Calculated properties

Q: What does MACE-MPA-0 (machine-learned potential) give for 4H-SiC [P63mc] (started as P63mc (form 1))?
A: The ΔE relative to P3m1 is 1.40 meV atom⁻¹.

Q: What does PET-OMAD-S (machine-learned potential) give for Zn2SSe [P-4m2, #115]?
A: The ΔE relative to P3m1 is -4.08 meV atom⁻¹.